crystal, system, theory, remark, result
α-quartz SiO2(0001) with 9.7 geminal silanols per nm², "etch step (*O)2SiF(OH) + HCl(g) → (*O)SiClF(OH) + *OH (HCl breaking the Si-O back bond), 1.44 nm² cell", ωB97M-V//r²SCAN+rVV10 with a CCSD(T) cluster correction, r2SCAN+rVV10 missed its lab check on barriers; a higher saddle may lie on the way; the saddle covers only part of the step, ΔE‡ relative to the adsorbed state 1.83 eV; E_TS − E_separated reactants 1.62 eV; reverse activation energy 0.76 eV; overall barrier (largest rise from any state to a later one) 1.83 eV
a-Al2O3 (7.2 OH/nm²), "reaction C10H23OSi* + H* → C10H24OSi at a full inhibitor layer of (dimethylamino)dimethyl(octyl)silane (bound by SiMe2(nOct)(NMe2) + H* → SiC10H23* + C2H7N; 2.7 per nm²), 1.11 nm² periodic slab model", ωB97M-V//r²SCAN+rVV10, r2SCAN+rVV10 missed its lab check on layers' densities and losses; crowded by its periodic images; one patch of a glass that a learned potential made; the slab has a lower form, activation barrier 0.48 eV
otherwise clean Si(001)-2×1, "reaction SiHCl2* → SiHCl* + Cl* (decomposition of an adsorbed fragment; the group's Cl moves to a surface Si atom that is three or more bonds from its site, and its Si atom bonds to a surface Si atom that is two bonds from its site) at the two atoms of one dimer (Si-SiHCl2 and Si-H), 2.36 nm² cell", r²SCAN+rVV10, "this method missed its lab check on barriers; a state with two lone dangling bonds may have a lower, spin-polarized form", energy barrier measured from the start of the path 0.68 eV; reverse activation energy 1.34 eV; overall energy barrier (largest rise from any state to a later one) 0.68 eV
otherwise H-covered Ge(001)-(2×1) with an in-plane strain of −1.5%, "reaction Cl* + H* → HCl(g) (recombinative desorption) with one atom from each of two neighbouring top atoms that aren't dimerised (GeH-Cl and GeH-H), 2.48 nm² simulation cell", r²SCAN+rVV10, this method missed its lab check on barriers; a lower path may exist, activation energy 1.92 eV; reverse activation barrier measured from the adsorbed final state 1.54 eV
"OH/H-terminated Si0.5Ge0.5(100) (OH on Si and H on Ge in each dimer, alternating sides of the row)", "etch step (*Ge)(*GeH)(*Si)Si(OH) + H2O(g) → (*GeH)(*Si)Si(OH)2 + *GeH (H2O breaking the Si-Ge back bond), silicon atom with starting bonds of 1.66 Å to oxygen, 2.36 Å to silicon and 2.39 and 2.47 Å to germanium, losing the 2.39 Å bond, 1.22 nm² simulation cell", r²SCAN+rVV10, this method missed its lab check on barriers; one random arrangement of the alloy, intrinsic activation barrier (referenced to the adsorbed reactants) 1.54 eV; energy of the transition state with respect to the infinitely separated reactants 0.84 eV; reverse activation energy 1.18 eV
"native oxide of molybdenum, modeled as amorphous MoO3 with 4.1 OH per nm²", "reaction Hf(NMe2)4 → Hf(NMe2)3* + NMe2* (Hf(NMe2)4 = tetrakis(dimethylamido)hafnium) at a full inhibitor layer of ethanol (bound by EtOH + OH* → C2H5O* + H2O; 3.4 per nm²), less one molecule per cell,, 1.46 nm² periodic slab model", r²SCAN+rVV10, "not checked against measurements; a structure isn't fully relaxed; from a constrained structure, not a true saddle; one patch of a glass that a learned potential made", ΔE‡ (from the adsorbed state) 0.54 eV
"β-Si3N4(0001) with 6.0 OH and 6.0 NH per nm², carrying the product of Ru(dmbd)(CO)3 → Ru(dmbd)(CO)2* + CO", "reaction Ru(dmbd)(CO)2* + H2 → Ru(dmbd)(CO)(H2)* + CO, 1.50 nm² periodic slab model", optB88-vdW//r²SCAN+rVV10, not checked against measurements; the adsorbed and transition states count from slightly different forms of the surface; the reference surface relaxed to a lower form; the slab has a lower form, ΔE‡ (from the adsorbed state) 1.70 eV
bare molybdenum(110), "reaction SiMe3(NHSiMe3) → C6H18NSi2* + H* (by C-H scission; SiMe3(NHSiMe3) = hexamethyldisilazane), 1.12 nm² periodic slab model", optB88-vdW//r²SCAN+rVV10, r2SCAN+rVV10 missed its lab check on barriers, ΔE‡ (from the adsorbed state) 0.47 eV; energy of the transition state with respect to the separated reactants -0.45 eV